| Formula | Space group | Case | Functional | Remark | Result |
|---|---|---|---|---|---|
| α-Al2O3 | - | complex of a nitrogen substitutional on oxygen and a carbon substitutional on oxygen, charge +3, C1 symmetry, atom: the defect's N, with 1 C and 3 Al as neighbours | r2SCAN | - | on-site force constant along the stiffest axis (all other atoms fixed) 57.9 eV/Å²; on-site force constant along the intermediate principal axis (all other atoms fixed) 26.7 eV/Å²; on-site force constant along the softest direction (all other atoms fixed) 12.5 eV/Å² |
| Si | - | complex of a fluorine interstitial and a carbon interstitial, charge -1, Cs symmetry, atom: the defect's C, with 3 Si as neighbours | r2SCAN | further local modes may be missing | on-site force constant along the stiffest axis (all other atoms fixed) 34.3 eV/Å²; on-site force constant along the intermediate principal axis (all other atoms fixed) 29.6 eV/Å²; on-site force constant along the softest direction (all other atoms fixed) 2.60 eV/Å² |
| α-quartz O2Si | P3221, No. 154 | complex of interstitial oxygen and a hydrogen interstitial, charge -1, C1 symmetry, atom: the defect's O, with 2 Si as neighbours | r2SCAN | - | on-site force constant along the stiffest axis (all other atoms fixed) 54.5 eV/Å²; on-site force constant along the intermediate principal axis (all other atoms fixed) 16.4 eV/Å²; on-site force constant along the softest direction (all other atoms fixed) 7.21 eV/Å² |
| beta-N4Si3 | - | complex of a hydrogen interstitial and a titanium substitutional on silicon, charge -2, Cs symmetry, atom: the defect's H, with 2 Si, 1 Ti and 3 N as neighbours | r2SCAN | - | on-site force constant along the stiffest axis (all other atoms fixed) 10.8 eV/Å²; on-site force constant along the intermediate principal axis (all other atoms fixed) 9.32 eV/Å²; on-site force constant along the softest direction (all other atoms fixed) 7.51 eV/Å²; ΔZPE (H − D, harmonic approximation) 85 meV |
| 4H-CSi | P63mc, No. 186 | complex of a fluorine substitutional on carbon and a boron substitutional on carbon, 4H polytype, charge +2, Cs symmetry, atom: the defect's B, with 4 Si as neighbours | r2SCAN | - | on-site force constant along the stiffest axis (all other atoms fixed) 32.2 eV/Å²; on-site force constant along the intermediate principal axis (all other atoms fixed) 27.9 eV/Å²; on-site force constant along the softest direction (all other atoms fixed) 18.7 eV/Å² |